Computed values

formula	space group	system	theory	remark	result
NbAs	I41md	free-standing 1.81 nm thick (112) film, 16 atomic layers, unlike faces with the top one Nb-terminated, in a competing spin state with moments of up to 0.91 μB that sum to 1.54 μB	r2SCAN	magnetic here, unlike the bulk, perhaps spuriously; functionals differ widely on its moments; the density wasn't fully converged	energy per 32-atom cell relative to the spin state with moments of up to 0.92 μB summing to 1.96 μB 0.002 eV
ZnSe	-	Ti$_\text{Zn}$, in its lowest form at each charge	DD-r2SCAN	not checked against measurements	min eig(P$_{ij}$), elastic dipole tensor, q = +1, E$_F$ − E$_{VBM}$ = 0 (positive for expansion) 3.8 eV; elastic dipole P$_{mid}$ (intermediate eigenvalue, positive for outward expansion of the crystal), charge +1, E$_F$ = VBM 3.8 eV; most positive principal value of the elastic dipole tensor for charge state +1, Fermi level pinned at the VBM (positive for an expansive defect) 4.6 eV
amorphous Ga-Zn oxide (Ga:Zn = 2:1)	-	Ga atom (neighbours O at 1.80, 1.88 and 1.99 Å; H at 1.79 Å; nearest metal Zn at 2.70 Å; 1.7 Å from the defect) at an O vacancy holding one H (charge 0; as H on metal; the missing O was bonded to 3 Ga; nearest metals Ga at 1.7 Å, Ga at 2.0 Å, Ga at 2.0 Å, Zn at 3.5 Å and Ga at 3.5 Å)	LAK on r2SCAN geometries	a learned potential made the glass; this form is never the stable one in HSE06	s-orbital spin population in the atom's PAW sphere 0.025 electrons; p component of the local spin magnetization in the PAW sphere 0.029 electrons; spin-up minus spin-down d occupation in the atom's PAW sphere 0.012 electrons
hydroxylated α-cristobalite SiO$_2$(101) (single silanols, 4.9 OH/nm²)	-	band of the bend of OH bonded to Si (mixed with the Si-O stretch of OH bonded to Si; 2 modes per cell) at the reacting site after the step O-HfI3* + H2O → O-HfI2(OH)* + HI (earlier: HfI4 binds at O-H and loses I as HI), 1.6 nm² cell	PBEsol	not checked against measurements; the product may have lower forms; rough, from few k-points	I$_{IR}$ per cell (in-plane, x + y) 400 km/mol
rutile GeO2	P42/mnm	Tc on Ge's site, charge +1, spin 1, about C2h symmetry, nucleus: Ge with 6 O at 1.85 to 1.91 Å, 3.48 Å from the atom with the most spin, mean of 4 alike	HSE06	the ground state is unsure	nuclear quadrupole coupling constant C$_Q$ of ⁷³Ge 15.3 MHz; EFG asymmetry parameter η 0.24; Voronoi spin population of the atom 0.003 electrons; s-orbital spin population in the atom's PAW sphere 0.001 electrons; integrated p spin density inside the atomic PAW sphere 0.002 electrons; atomic d spin population ρ$_d$ (PAW sphere) 0.001 electrons
2H-phase MoSe$_2$ (P63/mmc) with 4.17% Zr-for-Mo substitution (dopant concentration 6.7×10²⁰ cm⁻³)	-	bulk layered crystal, periodic array of neutral dopants, at the undoped r2SCAN+rVV10 lattice, no spin-orbit coupling	TASK on r2SCAN+rVV10 geometries	not checked against measurements; its carriers are neither clearly free nor bound	energy of the electron valley a fraction 0.25 from K toward H, referenced to the CBM, undoped host 0.032 eV; variation with doping of E$_c$ − E$_{CBM}$ for the valley at 0.25 of the way from K to H 0.022 eV; depth of the K valence valley below the VBM, undoped host 0.330 eV
monoclinic hafnium(IV) oxide	P2₁/c, monoclinic	Tc-on-Hf substitution, charge -1, spin 1, about C1 symmetry, nucleus: O with 2 Hf at 2.03 to 2.10 Å and 1 Tc at 2.09 Å, 2.09 Å from the atom with the most spin	PBEsol on HSE06 geometries	-	Fermi contact hyperfine coupling a$_{iso}$ of ¹⁷O 2.27 MHz; ¹⁷O anisotropic HFCC A$_{aniso}$ (A∥ = A$_{iso}$ + 2A_aniso) -2.86 MHz; ¹⁷O quadrupolar coupling constant C$_Q$ -2.90 MHz; Voronoi spin population of the atom 0.049 electrons
elementary step CH$_3$OH* → CH$_2$OH* + H* on Ru(0001) precovered with 1.9 cyclopentadienyl groups per nm²	-	1.59 nm² cell	harmonic transition-state theory on optB88-vdW//rev-vdW-DF2	the same calculation in rev-vdW-DF2 missed its lab check on clean surfaces' barriers; any barrier to entering the layer is left out	log10 of the reactive sticking coefficient at 300 °C, neglecting site blocking by the layer -4.8